Computed values

At the rev-vdW-DF2 level, atomic N on the Si-terminated tetragonal MoSi2(112) surface (the most weakly bound atom of an adsorbed layer of 4.8 N atoms/nm² (4 per cell), with the others left on the surface, most stable site) shows a largest N-induced displacement of a host atom (all N atoms in the cell combined) of 0.65 Å and a host deformation energy E_def (per cell, all N atoms combined) of 1.78 eV.
According to rev-vdW-DF2, H/CoSi2(110) (Co–Si-terminated surface) (most favorable site, 1.2 H atoms nm⁻²) has a maximum relaxation distance of any host atom of 0.15 Å and a host strain energy E_strain of 0.08 eV.
At the rev-vdW-DF2 level, interstitial fluorine just below the silicon-terminated (110) surface of Mo3Si (F in its lowest-energy position at depths up to 2.15 Å, 1.5 atoms nm⁻²) shows a maximum relaxation distance of any host atom of 0.71 Å and a host strain energy E_strain of 2.36 eV.
At the rev-vdW-DF2 level, N absorbed interstitially just under the (111) surface of Rh (1.8 nitrogen atoms per nm², in the most stable of the sites lying 2.15 to 4.3 Å under the surface) shows a maximum relaxation distance of any host atom of 0.14 Å and a host strain energy E_strain of 0.64 eV.
According to rev-vdW-DF2, C absorbed interstitially just under the (10-10) surface of Ru (C in its lowest-energy position at depths up to 2.15 Å, 1.4 atoms nm⁻²) has a maximum relaxation distance of any host atom of 0.91 Å and a host strain energy E_strain of 1.81 eV.
According to rev-vdW-DF2, the transition state for diffusion of O into the Ir(111) surface (the most weakly bound atom of an adsorbed layer of 5.2 O atoms/nm² (3 per cell), with the others left on the surface, between its most stable site on the surface and that up to 2.15 Å deep) has a largest O-induced displacement of a host atom (all O atoms in the cell combined) of 0.84 Å and a host deformation energy E_def (per cell, all O atoms combined) of 2.77 eV.
According to rev-vdW-DF2, subsurface interstitial H under the Mo(110) surface (the most weakly bound atom of an adsorbed layer of 14.3 H atoms/nm² (8 per cell), with the others left on the surface, most stable site up to 2.15 Å deep) has a largest H-induced displacement of a host atom (all H atoms in the cell combined) of 0.16 Å and a host deformation energy E_def (per cell, all H atoms combined) of 0.47 eV.
At the rev-vdW-DF2 level, B_ad on TaSi2(10-12) (Si termination) (most favorable site, 1.0 B atoms nm⁻²) shows a maximum relaxation distance of any host atom of 0.40 Å and a host strain energy E_strain of 0.95 eV.
According to rev-vdW-DF2, interstitial P in the subsurface of Al/Sc-terminated Al3Sc(111) (1.1 phosphorus atoms per nm², in the most stable of the sites lying 2.15 to 4.3 Å under the surface) (remark: a host atom moved far off its site; metastable, as a structure with a displaced host atom lies over 1 eV lower) has a maximum relaxation distance of any host atom of 1.21 Å and a host strain energy E_strain of 2.42 eV.
According to rev-vdW-DF2, the transition state for diffusion of N into the Al-terminated RuAl(100) surface (1.4 N atoms/nm², between its most stable site up to 2.15 Å deep and that 2.15 to 4.3 Å deep) has a maximum relaxation distance of any host atom of 0.85 Å and a host strain energy E_strain of 2.20 eV.
According to rev-vdW-DF2, the O in-diffusion saddle point for the Si termination of NbSi2(10-12) (the most weakly bound atom of an adsorbed layer of 4.9 O atoms/nm² (5 per cell), with the others left on the surface, between its most stable site up to 2.15 Å deep and that 2.15 to 4.3 Å deep) has a largest O-induced displacement of a host atom (all O atoms in the cell combined) of 0.95 Å and a host deformation energy E_def (per cell, all O atoms combined) of 3.24 eV.
At the rev-vdW-DF2 level, atomic S on the Al-terminated θ-CuAl2(001) surface (most favorable site, 1.4 S atoms nm⁻²) shows a maximum relaxation distance of any host atom of 0.44 Å and a host strain energy E_strain of 0.29 eV.
At the rev-vdW-DF2 level, interstitial oxygen just below the aluminum-terminated (110) surface of Al3Ta (most favorable subsurface site in the top 2.15 Å for the most weakly adsorbed atom at a coverage of 10.0 O atoms per nm² (7 per supercell), the rest left on the surface) (remark: metastable, as a structure with another adatom moved lies over 1 eV lower) shows a largest O-induced displacement of a host atom (all O atoms in the cell combined) of 1.25 Å and a host deformation energy E_def (per cell, all O atoms combined) of 2.82 eV.
According to rev-vdW-DF2, the C adatom on Pd(111) (most favorable site, 1.7 C atoms nm⁻²) has a maximum relaxation distance of any host atom of 0.10 Å and a host strain energy E_strain of 0.10 eV.
According to rev-vdW-DF2, the transition state for diffusion of H into the ferromagnetic Co(0001) surface (2.1 hydrogen atoms nm⁻², on the path linking the energetically preferred shallow (≤ 2.15 Å) and deeper (2.15–4.3 Å) subsurface positions) has a maximum relaxation distance of any host atom of 0.11 Å and a host strain energy E_strain of 0.23 eV.
According to rev-vdW-DF2, the N in-diffusion saddle point at the (111)-oriented Cu surface (2.0 nitrogen atoms nm⁻², on the path linking the energetically preferred shallow (≤ 2.15 Å) and deeper (2.15–4.3 Å) subsurface positions) has a maximum relaxation distance of any host atom of 0.30 Å and a host strain energy E_strain of 1.13 eV.
At the rev-vdW-DF2 level, Cl/NiSi(111) (Ni–Si-terminated surface) (axes b < a < c, 1.3 Cl atoms/nm², most stable site) shows a maximum relaxation distance of any host atom of 0.07 Å and a host strain energy E_strain of 0.05 eV.
At the rev-vdW-DF2 level, interstitial oxygen just below the silicon-terminated (111) surface of NiSi2 (least strongly bound atom of the O adlayer (5.9 nm⁻², 3 per cell), lowest-energy site at a depth of 2.58 to 5.16 Å, other adatoms remaining on the surface) (remark: the layer reconstructs the surface, and other reconstructions may be lower) shows a largest O-induced displacement of a host atom (all O atoms in the cell combined) of 0.96 Å and a host deformation energy E_def (per cell, all O atoms combined) of 3.25 eV.
At the rev-vdW-DF2 level, interstitial O in the subsurface of Al/Ir-terminated IrAl(110) (least strongly bound atom of the O adlayer (9.8 nm⁻², 5 per cell), lowest-energy site at a depth of 2.15 to 4.3 Å, other adatoms remaining on the surface) (remark: a whole plane shifted sideways, so it may depend on the slab's size; metastable, as a structure with a displaced host atom lies lower) shows a largest O-induced displacement of a host atom (all O atoms in the cell combined) of 0.81 Å and a host deformation energy E_def (per cell, all O atoms combined) of 3.53 eV.
According to rev-vdW-DF2, subsurface interstitial O under the Ru/Si-terminated CsCl-type RuSi(110) surface (O in its lowest-energy position at depths up to 2.15 Å, 1.4 atoms nm⁻²) has a maximum relaxation distance of any host atom of 1.02 Å and a host strain energy E_strain of 2.33 eV.
According to rev-vdW-DF2, O_ad on PtSi(011) (Si termination) (axes b < a < c, the most weakly bound atom of an adsorbed layer of 10.1 O atoms/nm² (8 per cell), with the others left on the surface, most stable site) (remark: metastable, as a structure with a displaced host atom lies over 1 eV lower) has a largest O-induced displacement of a host atom (all O atoms in the cell combined) of 0.65 Å and a host deformation energy E_def (per cell, all O atoms combined) of 4.25 eV.
At the rev-vdW-DF2 level, subsurface interstitial Si under the Al/Ni-terminated NiAl(110) surface (1.4 Si atoms/nm², most stable site 2.15 to 4.3 Å deep) (remark: metastable, as a structure with a displaced host atom lies over 1 eV lower) shows a maximum relaxation distance of any host atom of 1.15 Å and a host strain energy E_strain of 4.20 eV.
According to rev-vdW-DF2, the transition state for inward diffusion of H at RhAl(110) with mixed Al/Rh termination (H coverage 1.3 atoms/nm², between the most stable surface site and the most stable subsurface site up to 2.15 Å deep) has a maximum relaxation distance of any host atom of 0.27 Å and a host strain energy E_strain of 0.33 eV.
According to rev-vdW-DF2, H absorbed interstitially just under the (110) surface of W (H in its lowest-energy position at depths up to 2.15 Å, 1.8 atoms nm⁻²) has a maximum relaxation distance of any host atom of 0.14 Å and a host strain energy E_strain of 0.28 eV.